Calculated properties

HfPd6Cu in P4/mmm; r2SCAN; per-atom electron population of the occupied Hf(5d) states: 2.7; centroid of the occupied Hf 5d PDOS (EF = 0): -3.15 eV; per-atom electron population of the occupied Pd(4d) states: 9.3; centroid of the occupied Pd 4d PDOS (EF = 0): -2.78 eV; per-atom electron population of the occupied Cu(3d) states: 9.8; centroid of the occupied Cu 3d PDOS (EF = 0): -2.02 eV
TiRh5 in Cmmm; r2SCAN; per-atom electron population of the occupied Ti(3d) states: 2.7; centroid of the occupied Ti 3d PDOS (EF = 0): -2.40 eV; per-atom electron population of the occupied Rh(4d) states: 8.2; centroid of the occupied Rh 4d PDOS (EF = 0): -2.87 eV
La5Ga2 in Ibam; r2SCAN; per-atom electron population of the occupied La(5d) states: 2.3; centroid of the occupied La 5d PDOS (EF = 0): -1.14 eV; per-atom electron population of the occupied La(4f) states: 0.1; centroid of the occupied La 4f PDOS (EF = 0): -0.80 eV; per-atom electron population of the occupied Ga(4s) states: 1.2; centroid of the occupied Ga 4s PDOS (EF = 0): -5.82 eV
Sc2CoZn in Fm-3m; r2SCAN; per-atom electron population of the occupied Sc(3d) states: 2.1; centroid of the occupied Sc 3d PDOS (EF = 0): -1.57 eV; per-atom electron population of the occupied Co(3d) states: 7.8; centroid of the occupied Co 3d PDOS (EF = 0): -1.97 eV; per-atom electron population of the occupied Zn(3d) states: 9.9; centroid of the occupied Zn 3d PDOS (EF = 0): -7.25 eV
Rh4Zn3In in R-3m; r2SCAN; per-atom electron population of the occupied Rh(4d) states: 8.6; centroid of the occupied Rh 4d PDOS (EF = 0): -1.98 eV; per-atom electron population of the occupied Zn(3d) states: 10; centroid of the occupied Zn 3d PDOS (EF = 0): -6.76 eV; per-atom electron population of the occupied In(5s) states: 1.2; centroid of the occupied In 5s PDOS (EF = 0): -6.47 eV
BiPaSi2O8 in I-4m2; r2SCAN; per-atom electron population of the occupied Pa(5f) states: 1.4; normalized first moment of the occupied Pa 5f projected density of states about the VBM: -2.86 eV; per-atom electron population of the occupied Si(3p) states: 0.8; normalized first moment of the occupied Si 3p projected density of states about the VBM: -4.75 eV; per-atom electron population of the occupied O(2p) states: 5.0; normalized first moment of the occupied O 2p projected density of states about the VBM: -3.18 eV
CaIrInSn in C2/m; r2SCAN; per-atom electron population of the occupied Sn(5s) states: 1.5; centroid of the occupied Sn 5s PDOS (EF = 0): -7.74 eV; per-atom electron population of the occupied Sn(5p) states: 2.9; centroid of the occupied Sn 5p PDOS (EF = 0): -3.29 eV
γ-NH4Br in P4/nmm; r²SCAN+rVV10; per-atom electron population of the occupied N(2p) states: 4.2; normalized first moment of the occupied N 2p projected density of states about the VBM: -7.72 eV; per-atom electron population of the occupied H(1s) states: 0.5; normalized first moment of the occupied H 1s projected density of states about the VBM: -7.72 eV; per-atom electron population of the occupied Br(4p) states: 5.7; normalized first moment of the occupied Br 4p projected density of states about the VBM: -0.74 eV
RhIrSb6 in C2/m; r²SCAN+rVV10; per-atom electron population of the occupied Rh(4d) states: 8.4; centroid of the occupied Rh 4d PDOS (EF = 0): -3.44 eV; per-atom electron population of the occupied Ir(5d) states: 8.1; centroid of the occupied Ir 5d PDOS (EF = 0): -3.58 eV; per-atom electron population of the occupied Sb(5s) states: 1.7; centroid of the occupied Sb 5s PDOS (EF = 0): -9.94 eV
PdAg2F in P4/mmm; r2SCAN; per-atom electron population of the occupied Pd(4d) states: 9.5; centroid of the occupied Pd 4d PDOS (EF = 0): -1.88 eV; per-atom electron population of the occupied Ag(4d) states: 9.9; centroid of the occupied Ag 4d PDOS (EF = 0): -3.53 eV; per-atom electron population of the occupied F(2p) states: 5.7; centroid of the occupied F 2p PDOS (EF = 0): -4.54 eV
YbPdAuSi2 in I-4m2; r2SCAN; per-atom electron population of the occupied Au(5d) states: 9.5; centroid of the occupied Au 5d PDOS (EF = 0): -5.78 eV; per-atom electron population of the occupied Si(3p) states: 3.0; centroid of the occupied Si 3p PDOS (EF = 0): -3.82 eV
SrNi4O8 in R-3m; r²SCAN+U; per-atom electron population of the occupied Ni(3d) states: 8.0; normalized first moment of the occupied Ni 3d projected density of states about the VBM: -4.11 eV; per-atom electron population of the occupied O(2p) states: 4.9; normalized first moment of the occupied O 2p projected density of states about the VBM: -3.79 eV
HfPt4Cu3 in I4/mmm; r2SCAN; per-atom electron population of the occupied Hf(5d) states: 2.9; centroid of the occupied Hf 5d PDOS (EF = 0): -3.88 eV; per-atom electron population of the occupied Pt(5d) states: 9.0; centroid of the occupied Pt 5d PDOS (EF = 0): -3.53 eV; per-atom electron population of the occupied Cu(3d) states: 9.7; centroid of the occupied Cu 3d PDOS (EF = 0): -2.59 eV
SrTaRuAs2 in I-4m2; r2SCAN; per-atom electron population of the occupied As(4p) states: 4.0; centroid of the occupied As 4p PDOS (EF = 0): -4.06 eV
EuAuAl in Pnma; r2SCAN; per-atom electron population of the occupied Al(3p) states: 2.2; centroid of the occupied Al 3p PDOS (EF = 0): -2.62 eV
HfZn2Al5 in C2/m; r2SCAN; per-atom electron population of the occupied Hf(5d) states: 3.6; centroid of the occupied Hf 5d PDOS (EF = 0): -2.53 eV; per-atom electron population of the occupied Zn(3d) states: 9.9; centroid of the occupied Zn 3d PDOS (EF = 0): -7.90 eV; per-atom electron population of the occupied Al(3p) states: 2.4; centroid of the occupied Al 3p PDOS (EF = 0): -3.94 eV
ordered SnSe0.5S1.5 in R-3m; r²SCAN+rVV10; per-atom electron population of the occupied Sn(5s) states: 1.2; normalized first moment of the occupied Sn 5s projected density of states about the VBM: -7.52 eV; per-atom electron population of the occupied Sn(5p) states: 2.0; per-atom electron population of the occupied Se(4p) states: 4.4; normalized first moment of the occupied Se 4p projected density of states about the VBM: -1.75 eV; per-atom electron population of the occupied S(3p) states: 4.6
C7H6AgClO3 in C2/c; r²SCAN+rVV10; per-atom electron population of the occupied O(2p) states: 4.8; normalized first moment of the occupied O 2p projected density of states about the VBM: -4.11 eV; per-atom electron population of the occupied Cl(3p) states: 5.1; normalized first moment of the occupied Cl 3p projected density of states about the VBM: -3.16 eV
LiBaLaSe3 in Cmcm; r²SCAN+rVV10; per-atom electron population of the occupied Ba(5p) states: 6.0; normalized first moment of the occupied Ba 5p projected density of states about the VBM: -12.27 eV; per-atom electron population of the occupied La(5d) states: 1.8; per-atom electron population of the occupied La(4f) states: 0.2; normalized first moment of the occupied La 4f projected density of states about the VBM: -0.75 eV; per-atom electron population of the occupied Se(4p) states: 5.0
Rb3La2YO6 in C2/m; r2SCAN; per-atom electron population of the occupied Y(4d) states: 1.2; normalized first moment of the occupied Y 4d projected density of states about the VBM: -1.39 eV; per-atom electron population of the occupied O(2p) states: 5.0; normalized first moment of the occupied O 2p projected density of states about the VBM: -0.96 eV
vacancy-ordered double perovskite Cs2SnBr6; r²SCAN+rVV10; per-atom electron population of the occupied Cs(5p) states: 6.0; normalized first moment of the occupied Cs 5p projected density of states about the VBM: -6.41 eV; per-atom electron population of the occupied Sn(5s) states: 1.2; normalized first moment of the occupied Sn 5s projected density of states about the VBM: -7.25 eV; per-atom electron population of the occupied Sn(5p) states: 1.9; per-atom electron population of the occupied Br(4p) states: 5.4
RhPSe in P2_13; r2SCAN; per-atom electron population of the occupied Rh(4d) states: 8.1; normalized first moment of the occupied Rh 4d projected density of states about the VBM: -2.70 eV; per-atom electron population of the occupied P(3p) states: 3.3; normalized first moment of the occupied P 3p projected density of states about the VBM: -3.58 eV; per-atom electron population of the occupied Se(4p) states: 4.2; normalized first moment of the occupied Se 4p projected density of states about the VBM: -3.88 eV
Ti2VMn5B2 in P4/mbm; r2SCAN; per-atom electron population of the occupied B(2p) states: 2.8; centroid of the occupied B 2p PDOS (EF = 0): -3.79 eV
Mg2FeO3 in P-1; r²SCAN+U; per-atom electron population of the occupied Fe(3d) states: 6.2; normalized first moment of the occupied Fe 3d projected density of states about the VBM: -3.56 eV; per-atom electron population of the occupied O(2p) states: 5.4; normalized first moment of the occupied O 2p projected density of states about the VBM: -4.15 eV
Mg2(PO4)(OH)·3H2O in P2_1/c; r2SCAN; per-atom electron population of the occupied H(1s) states: 0.3; normalized first moment of the occupied H 1s projected density of states about the VBM: -6.47 eV; per-atom electron population of the occupied P(3p) states: 1.0; normalized first moment of the occupied P 3p projected density of states about the VBM: -4.49 eV; per-atom electron population of the occupied O(2p) states: 5.1; normalized first moment of the occupied O 2p projected density of states about the VBM: -2.79 eV
Li4MnPtO6 in C2; r²SCAN+U; per-atom electron population of the occupied Mn(3d) states: 4.8; normalized first moment of the occupied Mn 3d projected density of states about the VBM: -4.34 eV; per-atom electron population of the occupied Pt(5d) states: 7.7; normalized first moment of the occupied Pt 5d projected density of states about the VBM: -3.72 eV; per-atom electron population of the occupied O(2p) states: 5.1; normalized first moment of the occupied O 2p projected density of states about the VBM: -3.30 eV
Ca5AgAu2 in I4/mcm; r2SCAN; per-atom electron population of the occupied Ag(4d) states: 9.9; centroid of the occupied Ag 4d PDOS (EF = 0): -4.79 eV; per-atom electron population of the occupied Au(5d) states: 9.8; centroid of the occupied Au 5d PDOS (EF = 0): -4.97 eV
La2Ir4ZnGa3 in P-4m2; r2SCAN; per-atom electron population of the occupied La(5d) states: 2.0; centroid of the occupied La 5d PDOS (EF = 0): -2.98 eV; per-atom electron population of the occupied La(4f) states: 0.2; centroid of the occupied La 4f PDOS (EF = 0): -1.99 eV; per-atom electron population of the occupied Ir(5d) states: 8.1; centroid of the occupied Ir 5d PDOS (EF = 0): -2.49 eV
K2PdBr4 in P4/mmm; r²SCAN+rVV10; per-atom electron population of the occupied K(3p) states: 6.0; normalized first moment of the occupied K 3p projected density of states about the VBM: -12.37 eV; per-atom electron population of the occupied Pd(4d) states: 8.9; normalized first moment of the occupied Pd 4d projected density of states about the VBM: -1.50 eV; per-atom electron population of the occupied Br(4p) states: 5.5; normalized first moment of the occupied Br 4p projected density of states about the VBM: -1.94 eV
C20H10F6 in C2/c; r²SCAN+rVV10; per-atom electron population of the occupied C(2p) states: 2.6; normalized first moment of the occupied C 2p projected density of states about the VBM: -5.38 eV; per-atom electron population of the occupied H(1s) states: 0.7; normalized first moment of the occupied H 1s projected density of states about the VBM: -6.18 eV; per-atom electron population of the occupied F(2p) states: 5.0; normalized first moment of the occupied F 2p projected density of states about the VBM: -7.12 eV
Sc4Ge2O in I4/mmm; r2SCAN; per-atom electron population of the occupied O(2p) states: 4.9; centroid of the occupied O 2p PDOS (EF = 0): -6.98 eV
V2FeCo in P4/mmm; r2SCAN; per-atom electron population of the occupied V(3d) states: 4.0; centroid of the occupied V 3d PDOS (EF = 0): -2.21 eV; per-atom electron population of the occupied Fe(3d) states: 6.8; centroid of the occupied Fe 3d PDOS (EF = 0): -2.71 eV; per-atom electron population of the occupied Co(3d) states: 7.7; centroid of the occupied Co 3d PDOS (EF = 0): -2.71 eV